Relaxed structures from a DFT study of the aqueous oxidation of the Si-Si bond of SiF3-Si(SiH3)3 (a cluster model of silicon) by peracetic acid; 3 further explicit waters, multistep oxidation

They can include metastable forms and fragments. Learned potentials proposed many of the starting structures.

The products' complex (2 C, 3 F, 19 H, 6 O and 5 Si atoms, singlet), relaxed in B3LYP-D4 in a continuum of water:
35
pbc="F F F"
F -2.332 -0.96 -2.948
Si -1.724 -0.538 -1.497
F -1.366 1.002 -2.148
F -2.288 -1.982 -0.842
Si 0.777 -1.591 -0.009
Si 2.938 -1.821 -0.894
Si -0.11 -3.685 0.596
Si 0.864 -0.277 1.944
O -0.149 -0.831 -1.166
O 0.376 3.031 0.16
C 1.275 2.717 -0.616
C 2.715 3.071 -0.407
O 1.061 2.01 -1.714
O -3.282 -0.94 1.849
O -2.655 0.287 -0.309
O -2.292 2.675 0.231
H 3.487 -0.491 -1.272
H 3.828 -2.426 0.133
H 2.942 -2.692 -2.099
H -1.304 -3.547 1.472
H 0.932 -4.423 1.365
H -0.471 -4.5 -0.593
H 1.806 0.865 1.818
H 1.321 -1.132 3.074
H -0.486 0.254 2.273
H 0.118 1.721 -1.8
H 3.275 2.144 -0.203
H 2.823 3.761 0.438
H 3.132 3.513 -1.324
H -2.738 -0.556 2.556
H -2.979 -1.861 1.78
H -1.315 2.824 0.133
H -2.717 3.268 -0.409
H -2.522 1.328 -0.109
H -2.941 -0.218 0.54

An intermediate (2 C, 3 F, 19 H, 6 O and 5 Si atoms, singlet), relaxed in B3LYP-D4 in a continuum of water:
35
pbc="F F F"
F 2.437 2.495 1.638
Si 1.252 1.52 2.209
F 0.863 2.643 3.409
F 1.655 0.404 3.333
Si -0.886 1.624 1.259
Si -0.851 3.425 -0.245
Si -2.438 2.129 2.943
Si -1.576 -0.269 0.064
O 2.184 -1.992 -1.918
O 1.05 -2.303 -2.732
C 0.152 -3.09 -2.1
C -1.004 -3.399 -3
O 0.283 -3.476 -0.956
O 1.974 0.676 -1.652
O 1.925 0.253 0.97
O 1.473 -2.273 1.248
H -0.35 4.656 0.422
H 0.038 3.121 -1.399
H -2.216 3.697 -0.769
H -3.826 1.999 2.424
H -2.287 1.201 4.095
H -2.254 3.52 3.433
H -1.586 -1.483 0.919
H -0.689 -0.508 -1.101
H -2.957 -0.043 -0.44
H 2.108 -0.997 -1.86
H -1.177 -4.485 -2.988
H -1.894 -2.905 -2.579
H -0.837 -3.048 -4.025
H 2.696 1.215 -2.015
H 1.154 1.069 -1.995
H 1.951 0.475 -0.002
H 1.123 -2.671 0.418
H 0.79 -2.441 1.915
H 1.718 -0.738 1.078
